HfTi6N7 [I4/mmm], -1% biaxial strain in the (001) plane; r²SCAN; electronic DOS in a window of about ±0.4 eV centered on the Fermi energy 0.402 states/eV per atom; strain energy Es 4.328 meV per atom; half-trace of the in-plane stress tensor (compression negative) -7.185 GPa
Rh3Te8 [R-3], -2.25% uniaxial strain along [1-100]; PW91; electronic DOS in a window of about ±0.4 eV centered on the Fermi energy 0.330 states/eV per atom; strain energy Es 3.970 meV per atom; uniaxial normal stress (compression negative) -2.241 GPa
Li12Bi4SO11 [Amm2]; GGA-PBE; electronic DOS in a window of about ±0.4 eV centered on the Fermi energy 0.208 states/eV per atom
Sn₂WMoSe₈ [Imm2], +2.4% uniaxial strain along [001], other dimensions held; GGA-PBEsol; electronic DOS in a window of about ±0.4 eV centered on the Fermi energy 0.258 states/eV per atom
TaW₃S₇Se [P3m1]; GFN1-xTB (tight binding); electronic DOS in a window of about ±0.4 eV centered on the Fermi energy 0.253 states/eV per atom; G_VRH 29.37 GPa; Young's modulus (Voigt–Reuss–Hill average) 76.04 GPa; single-crystal elastic constant C11 187.8 GPa; single-crystal elastic constant C12 39.88 GPa; single-crystal elastic constant C13 13.94 GPa
PbSi₅C₅Sn [P3m1]; GGA-PBE; electronic DOS in a window of about ±0.4 eV centered on the Fermi energy 0.128 states/eV per atom
Mg₂LaCo₉ [R-3m]; GGA-PBEsol (remark: doubtful); electronic DOS in a window of about ±0.4 eV centered on the Fermi energy 1.258 states/eV per atom; spin polarization near the Fermi level -63.47 %; largest on-site spin moment 1.451 μB
W3TaSe3Te5 [Pm]; r2SCAN+D3(BJ); electronic DOS in a window of about ±0.4 eV centered on the Fermi energy 0.289 states/eV per atom
Pt₂HgTe₃ [P-3m1], -1% biaxial strain in the (0001) plane; r²SCAN; electronic DOS in a window of about ±0.4 eV centered on the Fermi energy 0.222 states/eV per atom; strain energy Es 1.937 meV per atom; half-trace of the in-plane stress tensor (compression negative) -1.134 GPa
GeSi₉C₂ [P3m1]; GGA-PBE; electronic DOS in a window of about ±0.4 eV centered on the Fermi energy 0.093 states/eV per atom
Fe₈PtNi₃ [P-3m1], +1.5% uniaxial strain along [0001], other dimensions held; GGA-PBEsol; electronic DOS in a window of about ±0.4 eV centered on the Fermi energy 1.108 states/eV per atom; spin polarization near the Fermi level -47.83 %; largest on-site spin moment 2.641 μB; strain energy Es 2.651 meV per atom; uniaxial normal stress (compression negative) 5.288 GPa
Zr₂TiCrN₄ [P2/m]; GGA-PBE; electronic DOS in a window of about ±0.4 eV centered on the Fermi energy 0.424 states/eV per atom; largest on-site spin moment 1.835 μB
Co₂ZnSn [P4/mmm], no spin; MS2; electronic DOS in a window of about ±0.4 eV centered on the Fermi energy 0.606 states/eV per atom
LaPd₃N₂I₂ [Cc]; GGA-PBEsol; electronic DOS in a window of about ±0.4 eV centered on the Fermi energy 0.363 states/eV per atom
WNbSe₂Te₂ [P3m1], +1.6% biaxial strain in the (0001) plane, other dimensions held; DFT-LDA (remark: doubtful); electronic DOS in a window of about ±0.4 eV centered on the Fermi energy 0.473 states/eV per atom
NaSb₃O₉ [P6/mmm]; DFT-LDA (remark: doubtful); electronic DOS in a window of about ±0.4 eV centered on the Fermi energy 0.513 states/eV per atom
HfTaC2 [P2/m], P4/mmm order; SCAN; electronic DOS in a window of about ±0.4 eV centered on the Fermi energy 0.248 states/eV per atom
NaLaPt₁₀ [P6/mmm]; GGA-PBE; electronic DOS in a window of about ±0.4 eV centered on the Fermi energy 0.673 states/eV per atom
Cu₂CoSnSe₄ [Fmm2], at 3 GPa; GGA-PBEsol; electronic DOS in a window of about ±0.4 eV centered on the Fermi energy 0.491 states/eV per atom; largest on-site spin moment 1.690 μB
RuNiAl₂ [I4/mmm]; GGA-PBEsol; electronic DOS in a window of about ±0.4 eV centered on the Fermi energy 0.363 states/eV per atom; ΔE vs. Cmmm order 23.75 meV per atom
CrN [I4/mmm], +1% biaxial strain in the (001) plane; GGA-PBE (remark: doubtful); electronic DOS in a window of about ±0.4 eV centered on the Fermi energy 0.530 states/eV per atom
NbIrSi [Pnma]; DFT-LDA; electronic DOS in a window of about ±0.4 eV centered on the Fermi energy 0.399 states/eV per atom
Pb2MnZnO4 [P4/mmm]; vdW-DF-C09 (remark: not the ground state; doubtful); electronic DOS in a window of about ±0.4 eV centered on the Fermi energy 0.372 states/eV per atom
VW₂MoS₈ [P-6m2], on the lattice of NbW2MoS8; PBE+D3(BJ); electronic DOS in a window of about ±0.4 eV centered on the Fermi energy 0.149 states/eV per atom; spin polarization near the Fermi level -26.19 %; largest on-site spin moment 0.743 μB